Q: What does r2SCAN+rVV10 give for the reaction MoOCl4 → MoOCl3* + Cl* (dissociative adsorption) on clean (111) surface of Ir (lateral cell area of 1.02 nm²) (remark: this method missed its lab check on barriers; a higher saddle may lie on the way; a lower path may exist; the saddle covers only a later part of the step)?
A: The barrier height with respect to the start of the path is 0.02 eV, the transition-state energy relative to the separated reactants is -3.41 eV and the reverse activation barrier Ea(rev) is 0.42 eV.

Task: estimate the DFT (r2SCAN) result for an O atom (bonded to 2 In, 1 Ga and 1 Zn; 2.77 Å from the defect) at an O vacancy holding one H (charge +1; as H on metal; the missing O was bonded to 2 In and 2 Zn; nearest metals In at 2.0 Å, Zn at 2.2 Å, In at 2.3 Å, Zn at 2.6 Å and In at 3.4 Å) in amorphous In-Ga-Zn oxide (In:Ga:Zn = 4:2:3) (remark: not checked against measurements; a learned potential made the glass; without the cell's charged background, about 0.2 eV higher per unit of positive charge; with the core hole its sign may differ).
Answer: initial-state O 1s core-level shift (CLS) from the mean O binding energy in the defect-free film 0.51 eV and initial-state ΔBE(O 1s) vs. the same atom without the defect 0.08 eV

Q: What does r2SCAN with semicore states give for a Zn atom (bonded to 5 O at 1.93 to 2.31 Å) in amorphous mixed oxide of indium, gallium and zinc in the atomic proportions 4:1:1 (pristine, quenched model 1) (remark: such values missed their lab check; a learned potential made the glass)?
A: The electric quadrupole interaction constant C_Q(⁶⁷Zn) is -21.3 MHz.

Q: What does PBEsol on rescaled r2SCAN geometries give for a freestanding (0001) thin film (t = 1.28 nm) of hexagonal tungsten monocarbide (WC) [P-6m2, No. 187] (conduction along [1-100] at 300 K, 9 layers of atoms, each face ending in tungsten) (remark: not checked against measurements)?
A: The ballistic conductance normalised to width is 6.99 G₀/nm, the area-specific ballistic conductance G_bal/A is 0.426 ×10¹⁵ S/m², the Sharvin conductance per unit area relative to the bulk value is 1.40 and the ratio of electrical conductivity to that of the bulk for a common constant relaxation time is 1.44.

Task: estimate the ωB97X-D3(BJ) result for gaseous SnH(OMe)2 (name: hydridodimethoxotin).
Answer: zero-point energy correction 2.434 eV

Task: estimate the HISS result for a-Ga-Zn-O (Ga:Zn = 1:2) containing an H_i defect (EF − E_CBM = 0, Δμ = 0 with respect to ½H2) (remark: a learned potential made the glass; not checked against measurements).
Answer: root-mean-square deviation of the formation energy from its site average, charge +1 0.27 eV and standard deviation σ of the site-resolved formation energies at charge -1 (hydridic H only at charge -1) 0.31 eV

Task: estimate the DFT (r2SCAN) result for H_N in beta-trisilicon tetranitride (N(2c) site on the C3 axis, q = 0, H off-center after relaxation).
Answer: distance r(H–Si) to the nearest Si (counting atoms neighbouring H or its initial position) 1.42 angstrom, interatomic distance from H to its 2nd nearest Si among the neighbours of H and of its original site 2.04 angstrom, d(H–Si) for the 3rd closest Si neighboring H or its starting site 2.14 angstrom, distance r(H–N) to the nearest N (counting atoms neighbouring H or its initial position) 2.40 angstrom and H–N distance for the 2nd to 3rd nearest N atoms among the neighbors of H and of its initial site 2.48 angstrom

Task: estimate the r2SCAN+rVV10//rev-vdW-DF2 result for N(CH3)2 adsorbed on Al-terminated γ-TiAl(110) (remark: the same calculation in rev-vdW-DF2 missed its lab check; the slab's lower magnetic state isn't used).
Answer: formation energy w.r.t. CH4(g) + NH3(g) + H2(g) 1.16 eV

Q: What does DFT (r2SCAN) give for a Ga atom (bonded to 4 O; 3.56 Å from the defect) at an O vacancy (charge +2; the missing O was bonded to 1 In and 3 Zn; nearest metals In at 2.2 Å, Zn at 2.3 Å, Zn at 2.4 Å, Zn at 2.5 Å and Ga at 3.6 Å) in low-density non-crystalline InGaZnO4 (mass density 5.24 g/cm³) (remark: not checked against measurements; a learned potential made the glass; includes a lasting rearrangement of the glass; without the cell's charged background, about 0.2 eV higher per unit of positive charge; with the core hole its sign may differ)?
A: The initial-state Ga 1s core-level shift (CLS) from the mean Ga binding energy in the defect-free film is 0.22 eV and the initial-state ΔBE(Ga 1s) vs. the same atom without the defect is 0.21 eV.

Task: estimate the rev-vdW-DF2 result for *CH3CHCHC → *CH2CHCHC + *H on NbSi2(10-12) (Si-terminated) (remark: not checked against measurements).
Answer: reaction energy with each species adsorbed separately 0.17 eV

Q: What does transition-state theory on r2SCAN+rVV10 give for the reaction HfCl4 → HfCl3* + Cl* at a full inhibitor layer of pivalic acid (bound by tBuCOOH → C5H9O2* + ½ H2; 3.8 per nm²), less one molecule per cell, on Ru(0001) (clean surface) (1.57 nm² supercell, gas pressure 10 Pa) (remark: not checked against measurements; from a constrained structure, not a true saddle; the inhibitors move aside, over an unknown barrier; the rate leaves out the wait in a deeper state, so may be far too fast; the top may be a constrained point on the way into the layer; with estimated vibrations)?
A: The log10 A (s⁻¹), reaction from the adsorbed state, 250 °C is 13.0 and the base-10 logarithm of the unimolecular rate constant from the adsorbed state in s⁻¹ at 250 °C is 7.8.

Q: What does r2SCAN+rVV10 give for an isolated slab with 8 metal-atom layers built from bulk P21/c ZrO2 in the (110) orientation (2×1 in-plane supercell, unpassivated) (remark: not checked against measurements)?
A: The cation interlayer distance d_1,2, counted from the surface and averaged over the two sides of the slab is 1.269 angstrom, the cation interlayer distance d_2,3, counted from the surface and averaged over the two sides of the slab is 2.278 angstrom, the cation interlayer distance d_3,4, counted from the surface and averaged over the two sides of the slab is 1.438 angstrom and the cation interlayer distance d_4,5, counted from the surface and averaged over the two sides of the slab is 2.187 angstrom.

Q: What does DFT (LDA) give for GaN (wurtzite), B content 8.33% of cation sites ((0001) film, in-plane biaxial strain +3%, a single quasi-random Ga44B4N48 configuration, best (lowest) unconstrained path found for reversing P in 48 f.u.) (remark: not checked against measurements)?
A: The ΔEsw (switching barrier) is 99.9 meV per formula unit.

Q: What does optB88-vdW//r2SCAN+rVV10 give for MoF6 adsorbed on a full inhibitor layer of acetic acid (bound by AcOH → C2H3O2* + ½ H2; 7.4 per nm²) on W(110) (clean surface) (slab cell with a surface area of 1.48 nm²) (remark: not checked against measurements; the adsorbed precursor is ionized, so this holds only at about one per cell)?
A: The energy of molecular adsorption, with negative values meaning bound is -1.64 eV.

Q: What does DD-r2SCAN give for B_Si–H_i in zircon-type hafnium(IV) silicate (charge-state-specific ground-state geometry) (remark: not checked against measurements)?
A: The relaxation volume ΔV_rel of the 0 charge state is -2.4 Å3, the slope of the defect formation energy versus biaxial strain in the (001) plane (tensile positive) for charge state 0 is 6 meV/%, the lowest slope of formation energy vs. tensile strain among defect orientations, uniaxial stress along [100], charge 0 is -38 meV/% and the strain sensitivity of the defect formation energy under [100] uniaxial tensile stress, signed maximum over orientations (q = 0) is 44 meV/%.

Q: What does r2SCAN+rVV10 give for HfCl4 on Si(111) terminated by one Cl atom per surface Si atom (0.87 intact molecules per nm²)?
A: The surface distortion energy is 0.00 eV, the adsorbate preparation energy is 0.00 eV, the adsorbate-slab interaction energy, excluding deformation energies is -0.34 eV, the nonlocal dispersion contribution to the adsorption energy is -0.25 eV, the zero-point energy change upon adsorption (ΔZPE) is 0.01 eV and the top harmonic vibrational wavenumber of the adsorbate is 399 cm⁻¹.

Q: What does r2SCAN + Boltzmann transport with a constant mean free path give for tetragonal ScNi4As2 [P42/mnm, No. 136] (cell and coordinates from the r²SCAN meta-GGA) (remark: not checked against measurements)?
A: The transverse orbital magnetoresistance ratio averaged over three axes for field times mean free path of 100 T nm is 2.9 %, the transverse orbital magnetoresistance ratio averaged over three axes for field times mean free path of 1000 T nm is 54 %, the orbital contribution to the longitudinal magnetoresistance at Bλ = 100 T nm, averaged over x, y and z is 1.5 % and the orbital contribution to the longitudinal magnetoresistance at Bλ = 1000 T nm, averaged over x, y and z is 19 %.

Task: estimate the RPBE//rev-vdW-DF2 result for the bond-breaking step MoO2Cl2* → MoOCl2* + O* on oxygen-precovered molybdenum (321), 10.8 O nm⁻² (lateral cell area: 1.11 nm²) (remark: the barrier may be far too high, as the path may not begin at the reactant's lowest pose; the saddle has no imaginary mode on a rigid slab; the layer rearranges into a higher form than its reference, and a lower one may exist; an earlier saddle may be higher).
Answer: Ea,app (from the gas-phase reactant) 0.13 eV and ΔΔE_TS (covered − clean, each vs. gas phase) 3.98 eV

Task: estimate the PBEsol + transition-state theory with r2SCAN vibrations result for orthorhombic iridium monosilicide (IrSi) [Pnma, No. 62] (exactly stoichiometric) (remark: the same calculation in r2SCAN missed its lab check on diffusion in compounds; the perfect crystal would probably distort at 0 K; a lower path may exist; the crystal distorts easily, so it may depend on the cell; may not be converged with the cell's size).
Answer: diffusion activation energy Q in the a direction at 300 °C for net transport of entire formula units (not tracer diffusion) 4.03 eV, log10 Da of whole formula units (Da in cm²/s, net transport along a, not tracer) at 100 °C -56.8, log10 Da of whole formula units (Da in cm²/s, net transport along a, not tracer) at 300 °C -37.8 and log10 Da of whole formula units (Da in cm²/s, net transport along a, not tracer) at 400 °C -32.5

Q: What does PBEsol ΔSCF on r2SCAN+rVV10 geometries give for a surface Hf atom (bonded to 6 O, and to Cl of the adsorbate; 0.6 Å below the adsorbate-free surface's top heavy atom) beside intact adsorbed MoO2Cl2 on bare monoclinic HfO2(001) (coverage 0.95 per nm²) (remark: its lab check passed, but had no case like this; the surface is metastable, as it has a lower form; partly dissociated, with a bond stretched by over 18%; its calibration, in a metal, may not carry over; at best metastable, as a reacted form is lower; a bond of the surface opens; less sure for a transition metal in a compound)?
A: The BE(Hf 4f7/2) relative to E_vac of the surface prior to adsorption (single-line experimental calibration) is 21.82 eV.

Q: What does r2SCAN+rVV10//rev-vdW-DF2 give for the surface reaction CCCCC_ads → CCC_ads + C2_ads at the Al/Sc-terminated (111) surface of Al3Sc (remark: the same calculation in rev-vdW-DF2 missed its lab check; the surface itself rearranges)?
A: The activation energy from the adsorbed reactant is 1.32 eV.

Task: estimate the RPBE//PBE0-D3(BJ) result for the gas-phase reaction MoCl4 → MoCl3 + Cl.
Answer: enthalpy change for the reaction at 298 K 327.9 kJ mol⁻¹

Task: estimate the CCSD(T)//ωB97X-D3(BJ) result for the gas-phase dissociative ionization e⁻ + TaMeCl → TaCl⁺ + CH3 + 2 e⁻ (remark: not checked against measurements; a ground state's spin is unsure).
Answer: minimum energy thermochemically required for the reaction at 0 K 10.43 eV

Q: What does PBE0-D3(BJ) give for gaseous CoCl2(PMe3) (remark: a ground state's spin is unsure)?
A: The energy of the broken-symmetry doublet relative to the quartet is 44.1 kJ mol⁻¹.

Q: What does r2SCAN+rVV10 give for MoCl5 adsorbed on hydroxylated wurtzite ZnO(10-10), with 3.0 terminal OH, 3.0 bridging OH and 3.0 H2O per nm² (0.75 intact molecules per nm²) (remark: not checked against measurements; at best metastable, as a reacted form is lower in r2SCAN+rVV10; a bond of the surface opens)?
A: The adsorption energy E_ads (negative = exothermic) is -2.90 eV.

Q: What does DFT-PBEsol give for Mn_Ru at the Σ3 (111)[1-10] STGB in CsCl-type RuAl (solute coverage of one atom per 0.62 nm²) (remark: not checked against measurements; the fracture surfaces are metastable)?
A: The ΔW_sep per solute atom (Rice-Wang), solute at the most stable site of either fracture surface, negative for embrittlement is -0.95 eV.

Task: estimate the transition-state theory on CCSD(T)//PBE0-D3(BJ) result for the gas-phase reaction Si2H6 + H2O → SiH3(OH) + SiH4 (remark: not checked against measurements; the barrier from the reactants' complex may be much higher).
Answer: base-10 logarithm of the per-molecule reaction rate in s⁻¹ at 200 °C and p(co-reactant) = 100 Pa -15.7, base-10 logarithm of the per-molecule reaction rate in s⁻¹ at 300 °C and p(co-reactant) = 100 Pa -12.3 and base-10 logarithm of the per-molecule reaction rate in s⁻¹ at 400 °C and p(co-reactant) = 100 Pa -9.9

Q: What does DFT (r2SCAN) give for an ordered alloy formed by replacing 1 out of every 8 Al atoms with Ga in aluminium nitride (AlN) [P63mc, No. 186] (wurtzite, charge-neutral Al7GaN8 supercell, space group P3m1, uniaxial tension along [0001], other stress components relaxed)?
A: The [2-1-10] lateral strain at a longitudinal tensile strain of 15% is -1.3 %, the [2-1-10] lateral strain at a longitudinal tensile strain of 16.2% is -1.2 % and the [2-1-10] lateral strain at a longitudinal tensile strain of 17.5% is -1.1 %.

Q: What does hybrid DFT (HSE06) give for Mo on Ge's site in alpha-quartz GeO2 [P3121] (with the pure elements as reservoirs) (remark: a hybrid suits this metal reservoir poorly; not checked against measurements)?
A: The midgap formation energy is 0.04 eV, the thermodynamically stable charge state at EF = E_VBM + Eg/2 is 1 e, the E_f(q = +2, EF = E_VBM) is -5.59 eV, the E_f(q = +1, EF = E_VBM) is -2.89 eV and the E_f(q = 0, EF = E_VBM) is 1.08 eV.

Task: estimate the r2SCAN+rVV10 result for a single Ir adatom on Cu(110) under 1.5% of biaxial tension (remark: not checked against measurements; the adatom is metastable, as it's lower once it enters or rearranges the surface).
Answer: hopping diffusion barrier E_hop along the lowest-barrier direction 0.536 eV, hopping barrier in the direction with the second-lowest diffusion barrier 2.349 eV and adatom–substrate atom exchange barrier 0.314 eV

Q: What does rev-vdW-DF2 give for solid Hf(C13H14)(OMe)(Me) (C13H14 has SMILES CC(C)(c1ccc[cH-]1)c1ccc[cH-]1) (hypothetical molecular crystal isostructural with its zirconium counterpart, space group P21/c, 4 formula units per primitive cell)?
A: The average Hf–O bond length is 1.929 angstrom, the average Hf–C bond length is 2.490 angstrom, the minimum intermolecular H–H distance is 2.05 angstrom, the closest intermolecular C···H contact is 2.70 angstrom and the closest intermolecular O···H contact is 2.51 angstrom.

Q: What does harmonic transition-state theory on r2SCAN+rVV10//rev-vdW-DF2 give for the reaction acac* → CH3C(O)CHC(CH2)O* + H* on Al/Ir-terminated IrAl(110) (acac: acetylacetonate) (remark: the same calculation in rev-vdW-DF2 missed its lab check on barriers)?
A: The log10 of the forward rate coefficient in s⁻¹ at 200 °C is 8.2, the log10 of the forward rate coefficient in s⁻¹ at 300 °C is 9.1, the log10 of the forward rate coefficient in s⁻¹ at 400 °C is 9.7 and the 300 °C reverse rate constant per site at unit coverages, log10(k/s⁻¹) is 3.7.